compound	space group	system	functional	remark	formation energy [eV]
MnFeNi₂	P4/mmm, tetragonal	neutral interstitial H atom, 32-atom supercell, referenced to the pure elements	DFT-LDA	doubtful: it includes the strain energy of another functional's geometry	-0.42